Calculated properties

Within at 0 K, the Pockels tensor, tetragonal Ba$_{3}$SiO$_{5}$ (tribarium silicate) (space group I4/mcm) is found to have a largest clamped Pockels coefficient r of 0.00 pm/V, a clamped n³r over the permittivity along the field in the best direction of 0.00 pm/V and a largest clamped n³r of 0.00 pm/V.

Within at 0 K, r2SCAN, tetragonal ordered Cd$_{0.5}$Zn$_{0.5}$Te (space group I$\bar{4}$2d) is found to have a largest clamped Pockels coefficient r of 5.70 pm/V, a clamped n³r over the permittivity along the field in the best direction of 11.38 pm/V and a largest clamped n³r of 122.3 pm/V.

hexagonal Ca(SH)Br (space group P6$_{3}$mc) was studied in at 0 K, r2SCAN+rVV10, where its largest clamped Pockels coefficient r equals 2.45 pm/V, its largest clamped n³r equals 12.6 pm/V and its clamped n³r over the permittivity along the field in the best direction equals 3.01 pm/V.

Within at 0 K, r2SCAN, CaBeO2 (space group P3121) is found to have a largest clamped Pockels coefficient r of 1.41 pm/V, a largest clamped n³r over the permittivity along the field of 0.82 pm/V and a clamped n³r in the best direction of 8.09 pm/V.

Within at 0 K, r2SCAN+rVV10, cation-ordered wurtzite Zn$_{3}$WN$_{4}$ is found to have a largest clamped Pockels coefficient r of 1.79 pm/V, a largest clamped n³r of 30.4 pm/V and a clamped n³r over the permittivity along the field in the best direction of 2.33 pm/V.

monoclinic ordered ZrSe$_{0.5}$S$_{2.5}$ (space group Pm) was studied in at 0 K, r2SCAN+rVV10, where its largest clamped Pockels coefficient r equals 2.26 pm/V, its largest clamped n³r equals 43.3 pm/V and its clamped n³r over the permittivity along the field in the best direction equals 3.93 pm/V.

tetragonal K$_{2}$BaSnTe$_{4}$ (space group I$\bar{4}$2m) was studied in at 0 K, r2SCAN+rVV10, where its largest clamped Pockels coefficient r equals 5.64 pm/V, its largest clamped n³r equals 87.6 pm/V and its clamped n³r over the permittivity along the field in the best direction equals 8.32 pm/V.

InAl2N3 (space group P63mc) was studied in at 0 K, r2SCAN, where its largest clamped Pockels coefficient r equals 1.18 pm/V, its clamped n³r in the best direction equals 14.5 pm/V and its largest clamped n³r over the permittivity along the field equals 1.47 pm/V.

Within at 0 K, r2SCAN+rVV10, orthorhombic BiSb$_{3}$S$_{6}$ (space group Pmn2$_{1}$) is found to have a largest clamped Pockels coefficient r of 7.06 pm/V, a largest clamped n³r of 351.3 pm/V and a clamped n³r over the permittivity along the field in the best direction of 4.93 pm/V.

Within at 0 K, r2SCAN+rVV10, orthorhombic NaY(SeO$_{3}$)$_{2}$ (space group Pna2$_{1}$) is found to have a largest clamped Pockels coefficient r of 0.70 pm/V, a largest clamped n³r of 4.2 pm/V and a clamped n³r over the permittivity along the field in the best direction of 0.428 pm/V.

langasite-type BTGS was studied in at 0 K, r2SCAN, where its largest clamped Pockels coefficient r equals 1.10 pm/V, its largest clamped n³r over the permittivity along the field equals 0.57 pm/V and its clamped n³r in the best direction equals 6.5 pm/V.

defect chalcopyrite cadmium thiogallate was studied in at 0 K, r2SCAN, where its largest clamped Pockels coefficient r equals 3.51 pm/V, its largest clamped n³r over the permittivity along the field equals 5.00 pm/V and its clamped n³r in the best direction equals 43.5 pm/V.

Within at 0 K, r2SCAN, tetragonal AgCdAlTe$_{3}$ (space group I$\bar{4}$2d) is found to have a largest clamped Pockels coefficient r of 5.41 pm/V, a clamped n³r in the best direction of 112.4 pm/V and a largest clamped n³r over the permittivity along the field of 11.15 pm/V.

tetragonal CaCdW$_{2}$O$_{8}$ (space group I$\bar{4}$) was studied in at 0 K, r2SCAN, where its largest clamped Pockels coefficient r equals 0.50 pm/V, its largest clamped n³r over the permittivity along the field equals 0.31 pm/V and its clamped n³r in the best direction equals 3.86 pm/V.

Within at 0 K, r2SCAN, orthorhombic ordered Mg$_{0.5}$Zn$_{0.5}$S (space group Pna2$_{1}$) is found to have a largest clamped Pockels coefficient r of 0.42 pm/V, a largest clamped n³r over the permittivity along the field of 0.53 pm/V and a clamped n³r in the best direction of 4.0 pm/V.

Within at 0 K, r2SCAN, rhombohedral CdAlSbTe (space group R3m) is found to have a largest clamped Pockels coefficient r of 4.07 pm/V, a largest clamped n³r over the permittivity along the field of 9.75 pm/V and a clamped n³r in the best direction of 112.6 pm/V.

Within at 0 K, r2SCAN+rVV10, Rb2SnO2 (space group P212121) is found to have a largest clamped Pockels coefficient r of 0.56 pm/V, a largest clamped n³r of 3.9 pm/V and a clamped n³r over the permittivity along the field in the best direction of 0.59 pm/V.

KNdGeS4 (space group P21) was studied in at 0 K, r2SCAN+rVV10, where its largest clamped Pockels coefficient r equals 3.11 pm/V, its clamped n³r in the best direction equals 32.8 pm/V and its clamped n³r over the permittivity along the field in the best direction equals 2.95 pm/V.

wurtzite GaN (space group P63mc) was studied in at 0 K, r2SCAN, where its largest clamped Pockels coefficient r equals 0.56 pm/V, its largest clamped n³r over the permittivity along the field equals 0.69 pm/V and its clamped n³r in the best direction equals 7.3 pm/V.

Within at 0 K, r2SCAN, SrSn3S4 (space group Pm) is found to have a largest clamped Pockels coefficient r of 13.12 pm/V, a largest clamped n³r over the permittivity along the field of 9.87 pm/V and a clamped n³r in the best direction of 383.5 pm/V.

Within at 0 K, r2SCAN+rVV10, tetragonal MgCdZn$_{2}$Te$_{4}$ (space group I$\bar{4}$2m) is found to have a largest clamped Pockels coefficient r of 4.15 pm/V, a clamped n³r in the best direction of 75.3 pm/V and a largest clamped n³r over the permittivity along the field of 7.87 pm/V.

Within at 0 K, r2SCAN+rVV10, Pb5ZrTi4O15 (space group Cmm2) is found to have a largest clamped Pockels coefficient r of 25.82 pm/V, a largest clamped n³r of 386.7 pm/V and a clamped n³r over the permittivity along the field in the best direction of 6.56 pm/V.

orthorhombic CaY$_{2}$BeO$_{5}$ (space group Pna2$_{1}$) was studied in at 0 K, r2SCAN, where its largest clamped Pockels coefficient r equals 1.79 pm/V, its largest clamped n³r over the permittivity along the field equals 0.77 pm/V and its clamped n³r in the best direction equals 15.16 pm/V.

Cd2ZnSe2S (space group Imm2) was studied in at 0 K, r2SCAN, where its largest clamped Pockels coefficient r equals 4.01 pm/V, its clamped n³r over the permittivity along the field in the best direction equals 6.43 pm/V and its largest clamped n³r equals 62.8 pm/V.

Within at 0 K, r2SCAN+rVV10, orthorhombic BaNdGaO$_{4}$ (space group P2$_{1}$2$_{1}$2$_{1}$) is found to have a largest clamped Pockels coefficient r of 0.97 pm/V, a clamped n³r in the best direction of 8.0 pm/V and a clamped n³r over the permittivity along the field in the best direction of 0.47 pm/V.

Within at 0 K, r2SCAN, Ga2Te3 (space group Cc) is found to have a largest clamped Pockels coefficient r of 14.64 pm/V, a largest clamped n³r over the permittivity along the field of 32.34 pm/V and a clamped n³r in the best direction of 475.6 pm/V.

monoclinic ZnSiAsP (space group Cc) was studied in at 0 K, r2SCAN+rVV10, where its largest clamped Pockels coefficient r equals 2.70 pm/V, its largest clamped n³r equals 88.6 pm/V and its clamped n³r over the permittivity along the field in the best direction equals 7.45 pm/V.

hexagonal Pb(SeH)I (space group P6$_{3}$mc) was studied in at 0 K, r2SCAN+rVV10, where its largest clamped Pockels coefficient r equals 15.34 pm/V, its largest clamped n³r equals 193.9 pm/V and its clamped n³r over the permittivity along the field in the best direction equals 11.42 pm/V.

Within at 0 K, r2SCAN+rVV10, tetragonal VBO$_{4}$ (space group I$\bar{4}$) is found to have a largest clamped Pockels coefficient r of 4.20 pm/V, a clamped n³r in the best direction of 27.4 pm/V and a largest clamped n³r over the permittivity along the field of 3.66 pm/V.

Within at 0 K, r2SCAN, orthorhombic Ag$_{2}$O$_{3}$ (silver(III) oxide) (space group Fdd2) is found to have a largest clamped Pockels coefficient r of 4.25 pm/V, a clamped n³r over the permittivity along the field in the best direction of 11.31 pm/V and a largest clamped n³r of 112.3 pm/V.

Within at 0 K, r2SCAN, monoclinic Cd$_{2}$Zn$_{2}$TeSe$_{3}$ (space group C2) is found to have a largest clamped Pockels coefficient r of 4.37 pm/V, a largest clamped n³r over the permittivity along the field of 7.72 pm/V and a clamped n³r in the best direction of 79.8 pm/V.

orthorhombic LiBa$_{3}$Ti$_{5}$Ta$_{3}$O$_{21}$ (space group Cmc2$_{1}$) was studied in at 0 K, LDA, where its largest clamped Pockels coefficient r equals 2.55 pm/V, its largest clamped n³r equals 33.6 pm/V and its largest clamped n³r over the permittivity along the field equals 0.82 pm/V.